First-principles data

crystal & case & theory & remark & adsorption energy E$_{ads}$ (negative = bound) [eV] \\
\hline
Ni(CH2CHCH2)2 adsorbed on Ni-terminated δ-Ni2Si(100) (axes b < a < c) precovered with 5.7 Cl per nm² & 1.05 nm² cell & optB88-vdW//rev-vdW-DF2 & the same calculation in rev-vdW-DF2 missed its lab check on clean surfaces & -1.70 \\